MgV2O2F6 (space group P1, no. 1) was studied in r2SCAN+U, where its valence-band separation E_v1 − E_v2 within the VBM spin channel equals 0.30 eV and its energy separation between the spin-up and spin-down valence-band maxima equals 2.01 eV.